- gas-phase dissociative electron attachment e⁻ + B(OEt) → B + OEt⁻: B2GP-PLYP-D3(BJ)//ωB97X-D3(BJ) (remark: not checked against measurements) thermochemical threshold at 0 K 4.60 eV